hydroxyl-terminated bixbyite In$_2$O$_3$(111) (3.4 bridging OH nm⁻²) with an additional 4.5 HF nm⁻² adsorbed, removal of one surface atom as InF3(g), 1.78 nm² supercell by r²SCAN+rVV10 (remark: not checked against measurements; a rebuilt layer, which a real surface needn't reach; an upper bound) -> minimum removal energy over the sites sampled, any ligands coming from the surface 6.03 eV
initially bare AlN(10-10), after adsorbing 6.5 HCl per nm², removal of one surface atom as AlCl3(g), 0.93 nm² cell by r²SCAN+rVV10 (remark: not checked against measurements; an upper bound) -> minimum removal energy over the sites sampled, any ligands coming from the surface 6.46 eV
hydroxylated α-Al$_2$O$_3$(0001) with 15.3 bridging OH/nm², after adsorption of 2.9 HF/nm², removal of one surface atom as H2O(g), 1.37 nm² supercell by rev-vdW-DF2//r²SCAN+rVV10 (remark: not checked against measurements; a rebuilt layer, which a real surface needn't reach; an upper bound) -> minimum removal energy over the sites sampled, any ligands coming from the surface 0.65 eV
initially clean Ge(100)-p(2×2) with buckled dimers after adsorption of 6.3 HF molecules per nm², removal of one surface atom as GeF2(g), 1.28 nm² supercell by HSE06//r²SCAN+rVV10 (remark: not checked against measurements; a rebuilt layer, which a real surface needn't reach; an upper bound) -> minimum removal energy over the sites sampled, any ligands coming from the surface 2.06 eV